Calculations on the gas-phase oxidative addition of H2 to RuCl2(CO)2 to form RuH2Cl2(CO)2 with ωB97X-D3(BJ) (remark: a species has a lower, rearranged form) yield a H–H distance of the broken bond in the product of 1.36 Å, a product-state H–H bond order from Mayer analysis (bond broken in the reaction) of 0.12, a new Ru–H bond length in the product of 1.54 Å, a Mayer's bond order for the new ruthenium-hydrogen bond in the reaction product of 0.84 and a Hirshfeld charge on Ru in the product of 0.35 e. Calculations on an O atom (neighbours Ga at 1.86 Å (which has 4 O), Zn at 1.99 Å (4 O), Zn at 2.00 Å (5 O), In at 2.42 Å (6 O); 2.08 Å from the defect) at an O vacancy (charge +2; the missing O was bonded to 2 In and 2 Zn; nearest metals Zn at 2.3 Å, In at 2.4 Å, Zn at 2.5 Å, In at 2.6 Å and Zn at 3.0 Å) in amorphous In-Ga-Zn oxide (In:Ga:Zn = 5:1:6) with HSE06 ΔSCF on r2SCAN geometries (remark: not checked against measurements; a learned potential made the glass; without the cell's charged background, about 0.2 eV higher per unit of positive charge) yield a ΔBE(O 1s) relative to the O mean in the defect-free film of 0.56 eV. Calculations on the ligand transfer F* + SnCl4 → Cl* + SnFCl3, which hands Cl to a top Zn atom (originally bonded to 4 F and 1 O) on fluorinated w-ZnO(10-10) (11.9 F/nm²) (cell area 1.34 nm²) with HSE06-D3(BJ)//r2SCAN+rVV10 (remark: r2SCAN+rVV10 missed its lab check on barriers; a higher saddle may lie on the way; much of the barrier may be the way back from a partly reacted state; the surface is metastable, as it has a lower form) yield a forward activation barrier starting from the adsorbed reactant of 0.56 eV, a TS energy relative to separated reactants of -0.36 eV, an energy barrier of the back reaction from the adsorbed products of 0.85 eV and an overall barrier including desorption (largest rise from any state to a later one) of 0.95 eV. With scalar-relativistic MP2, we obtain for an isolated pair of neutral Co and Zn atoms (lowest electronic state found, head-on collision, by centre-of-mass energy) (remark: not checked against measurements; less sure, as one determinant describes the pair poorly) a r_min at 30 eV of 1.230 Å. Calculations on the reaction Mo(C2H4)(CO)5(g) → Mo(C2H4)(CO)4(g) + CO(g) with PBE0-D3(BJ)//ωB97X-D3(BJ) (remark: not checked against measurements) yield a BDE(0 K) of 1.51 eV. Calculations on F/GaN(0001) (top Ga atoms 3/4 NH2, 1/4 NH3) (0.95/nm² coverage) with RPBE-D3//r2SCAN+rVV10 (remark: not checked against measurements; the slab has an unscreened polarization field; at best metastable, as a reacted form is lower in r2SCAN+rVV10) yield an adsorption energy (negative if bound) of -2.07 eV and an adsorption energy relative to ½ F2 of -1.09 eV. Calculations on the reaction As (adatom) + P (top layer) → As (top layer) + P (adatom) (incorporation of an adatom) on clean InP(110) (1.47 nm² cell) with r2SCAN+rVV10 yield a change in the cell's outward dipole (with As in the top layer, and the P atom that it displaced as an adatom nearby, from the slab with As as an adatom) of -0.04 e Å. Calculations on a surface Ti atom (bonded to 5 N, and to Cl of the adsorbate; 0.1 Å below the adsorbate-free surface's top heavy atom; one of 3 alike) beside the adsorbed product of the step HfCl4 → HfCl3* + Cl* on clean TiN(100) (adsorption density 0.86 nm⁻²) with r2SCAN+rVV10 (remark: the program warned about the relaxation's electronic state; the product may have lower forms) yield a smallest bond length d(Ti–N) of 2.04 Å, a maximum Ti–N bond length of 2.23 Å and a Ti–Cl bond length to the adsorbate of 2.82 Å. Calculations on w-BeO:Mg with Mg at 25% of cation sites (σ = 0, single SQS configuration, Be36Mg12O48) with r2SCAN meta-GGA (remark: not checked against measurements) yield an open-circuit LA velocity along c, vL^D of 10.47 km s⁻¹. Calculations on HCO adsorbed on Mo(110) precovered with 2.7 CH2CHCH2 per nm² (1.12 nm² cell) with rev-vdW-DF2 yield a sum of net atomic Bader charges over the adsorbate of -1.24 e, an adsorption-induced work function change of -0.02 eV and a highest-frequency harmonic mode of the adsorbate of 2899 cm-1. With ωB97M-V//ωB97X-D3(BJ), we obtain for gas-phase fragmentation of the GeF3Br⁻ anion to Br⁻ and neutral GeF3 (remark: not checked against measurements) a fragmentation energy at 0 K of 1.96 eV. Calculations on a Mo atom (in C5MoO5; bonded to 5 C and O, and to 2 Co of the surface) of reacted Mo(CO)6 (split into C5MoO5 (on Co) and CO (on Co)) on clean Co(0001) (adsorption density 1.19 nm⁻²) with PBEsol ΔSCF on r2SCAN+rVV10 geometries (remark: its lab check passed, but had no case like this; its calibration, in a metal, may not carry over; other products may be lower; less sure for a transition metal in a compound) yield a Mo 3d5/2 core-level binding energy relative to EF (calibrated against one experimental peak) of 227.74 eV. With LAK on r2SCAN geometries, we obtain for an O atom (bonded to 4 In at 2.14 to 2.28 Å) in amorphous In2O3 (defect-free, quenched sample 1) (remark: such values missed their lab check; a learned potential made the glass) a ¹⁷O C_Q of -1.50 MHz. With ωB97M-V//ωB97X-D3(BJ), we obtain for the gas-phase ion-pair formation e⁻ + Si(CF3) → Si⁺ + CF3⁻ + e⁻ (remark: not checked against measurements) a minimum energy thermochemically required for the reaction at 0 K of 8.99 eV. With r2SCAN on r2SCAN+rVV10 geometries, we obtain for a freestanding (001)-oriented monoclinic Hf0.5Zr0.5O2 (P21/c) thin film with a thickness of 6 cation layers (alternately stacked Hf and Zr planes, 2 Cl replacing one O at a coverage of 1 substitution(s) per 27 Å² cell on each face) (remark: not checked against measurements) an E_surf (mean of both faces, relative to the crystal and free HCl and H2O at 0 K) of 0.72 J m-2, a ΔE vs. bulk m-phase (P21/c) and free HCl and H2O at 0 K of 199.3 meV per cation, an energy of the parent bulk crystal relative to the bulk monoclinic (P21/c) phase of 0.3 meV per cation, an E(products) − E(reactants) per O replaced by 2 Cl when the clean slab reacts with HCl and liberates H2O of -1.578 eV and a magnitude of the vacuum-level step across the film of 0.41 eV. Calculations on substitutional nickel in diamond cubic silicon [#227] (charge -1, spin 1/2, about Cs symmetry, nucleus: Ni with 4 Si at 2.23 to 2.27 Å, part of the defect and with the most spin) with DD-PBE0 on HSE06 geometries (remark: not the lowest state that a search found; the ground state is unsure) yield a spin density integrated over the atom's Voronoi cell of 0.379 electrons. Calculations on scandium- and chlorine-doped TiO2 anatase (2 Sc in place of titanium and 2 Cl in place of oxygen in 8 formula units) (stress-free P1 structure, lowest-energy arrangement identified, parent anatase axes, a ≤ b) with PBEsol on r2SCAN+rVV10 geometries (remark: not checked against measurements) yield an average BEC of Ti along a of 5.64 e, a mean Born effective charge Z*bb of Ti of 6.02 e, a mean cc component of the Born effective charge tensor of Ti of 4.05 e, an average BEC of Sc along a of 4.22 e, a mean Born effective charge Z*bb of Sc of 4.60 e and a mean cc component of the Born effective charge tensor of Sc of 3.29 e. With RPBE on rescaled r2SCAN geometries, we obtain for a freestanding [2-1-10]-oriented nanowire, 1.51 nm in diameter, of Ru (ruthenium) [#194] (36 atoms/cell, 300 K, I ∥ wire axis) (remark: not checked against measurements; functionals differ widely on its moments; its moments gain little, and may vanish with more k-points; the k-mesh may miscount a channel) a Sharvin conductance at a Fermi-level offset of -0.2 eV of 32.6 G₀, a Sharvin conductance at a Fermi-level offset of -0.1 eV of 35.1 G₀, a Sharvin conductance at a Fermi-level offset of +0.1 eV of 30.1 G₀ and a Sharvin conductance at a Fermi-level offset of +0.2 eV of 28.3 G₀. With r2SCAN+rVV10, we obtain for La-doped rutile TiO2 with 2 La replacing Ti and 1 O vacancy per 8 formula units ((110) epilayer commensurately strained on SnO2, most stable atomic arrangement identified, sp. gr. P1) (remark: not checked against measurements; the rutile cell is probably only metastable; the rutile cell is partly reconstructed; for one orientation of the dopants) a ΔE_strain relative to the unstrained structure of 76.8 meV per formula unit, a mean biaxial stress (negative if compressive) of -4.7 GPa, a strain applied to the film plane via the basal-plane lattice parameter (tension positive) of -4.84 % and an in-plane epitaxial strain applied through c (positive for tension) of 3.64 %. Calculations on the Ti–Pt pair (neutral atoms, isolated) (lowest state found, E(AB) − E(A) − E(B)) with scalar-relativistic PBE0 (remark: not checked against measurements) yield an energy relative to the separated atoms at R = 0.3 Å of 9612.1 eV, an energy relative to the separated atoms at R = 0.35 Å of 6428.6 eV, an energy relative to the separated atoms at R = 0.4 Å of 4399.4 eV, an energy relative to the separated atoms at R = 0.45 Å of 3089.1 eV, an energy relative to the separated atoms at R = 0.5 Å of 2229.0 eV and an energy relative to the separated atoms at R = 0.6 Å of 1232.9 eV. With rev-vdW-DF2, we obtain for C2H2 adsorbed on Cu(111) a ΔZPVE on adsorption of 0.06 eV, a sum of net atomic Bader charges over the adsorbate of -0.64 e, an adsorption-induced work function change at a coverage of one adsorbate per 0.9 nm² of -0.46 eV and a highest-frequency harmonic mode of the adsorbate of 2990 cm-1. With HSE06-D3(BJ)//r2SCAN+rVV10, we obtain for the reaction PH3(g) → PH2* + H* (dissociative adsorption) at the two atoms of one dimer (bare Ge and bare Ge) on clean Ge-terminated Si(001)-(2×1) (surface supercell of 2.36 nm²) (remark: not checked against measurements) a ΔE_ads before reaction (negative if bound) of -1.19 eV and a reaction energy with the separated reactants as the zero of energy, to the product of -1.67 eV. Calculations on Pca21-phase HfO2 with tin on 3.12% of its cation sites and charge-uncompensated vacancies on 1.56% of its O sites (at zero stress, single quasirandom Hf31SnO63 supercell without domain walls, tensor axes: 1 long axis, 3 along P (P = 0 in fluorite)) with r2SCAN meta-GGA (remark: not checked against measurements) yield an elastic modulus C11 of 366 GPa, an elastic modulus C22 of 391 GPa, an elastic modulus C33 of 391 GPa, an elastic modulus C23 of 125 GPa, an elastic modulus C13 of 101 GPa and an elastic modulus C12 of 133 GPa. Calculations on La–Gd co-doped polar o-phase HfO2 (Pca2_1) with La on 3.12% and Gd on 3.12% of cation sites, compensated by vacancies on 1.56% of O sites (zero external stress, one special quasi-random Hf30LaGdO63 cell, domain-wall-free switching with interchange of the spacer and polar layers) with r2SCAN+rVV10 (remark: another path to the same state is lower; 4f levels left out) yield a V‡ per cation site of 35.77 Å3 and a calculated bandgap (at the transition state) of 4.04 eV.